crystal  system  method  R_W–Si [Å]  W-F distance (min.) [Å]
gaseous W(SiMe3)F5⁺  doublet, rearranged, cation of: pentafluoro(trimethylsilyl)tungsten  ωB97X-D3(BJ)  3.653  1.802